First-principles data

monoclinic NbS2Br2 (C2/m); PBE+D3(BJ); theoretical band gap Eg 1.31 eV
rhombohedral copper chromium diselenide (CuCrSe2) (R3m), (11-20)-oriented surface, 3.7 Å film; DFT-PBEsol; N(E) within ~0.2 eV of EF 0.471 states/eV per atom; spin polarization near EF 100 %; maximum local spin moment 2.810 μ_B
monoclinic SbVSe4 (P2/m), sheet, 1 layer; optB86b-vdW (remark: doubtful: it includes the strain energy of another functional's geometry); formation enthalpy -0.30 eV atom⁻¹
CsCl-type GdAg; DFT-PBEsol; theoretical band gap Eg 0.00 eV
tetragonal NaCrN2 (I-42d), neutral Na vacancy (VNa), 32-atom cell, from the pure elements; DFT-PBE; formation enthalpy 1.39 eV
orthorhombic tridymite (silicon dioxide) (C2221); DFT-PBEsol; theoretical band gap Eg 5.59 eV [lab value: SiO2 (amorphous, fused silica): band gap 9.0 eV (298 K)]
orthorhombic Fe3Co2Ni (Cmmm); PET-OMat-S (machine-learned potential); formation enthalpy -0.01 eV atom⁻¹
trigonal Ge7Si (P3m1), P replacing Si (PSi), 1 in 4; PBE0 (remark: doubtful); total spin magnetic moment of the cell 0.000 μ_B; maximum local spin moment 0.000 μ_B
Sc2ZnPb (P4/mmm), (110) surface, 7.4 Å film; DFT (LDA); N(E) within ~0.2 eV of EF 1.008 states/eV per atom
(0001)-oriented C40 tantalum disilicide surface (P6422), 4.4 Å film; DFT-PBEsol; surface energy σ 2.42 J/m²
orthorhombic HfTiSi4 (F222), W replacing Hf (WHf), 1 in 6; DFT-PBEsol; N(E) within ~0.4 eV of EF 0.318 states/eV per atom
(11-20)-oriented delafossite PdCoO2 surface, 8.6 Å film; DFT (LDA); N(E) within ~0.2 eV of EF 0.584 states/eV per atom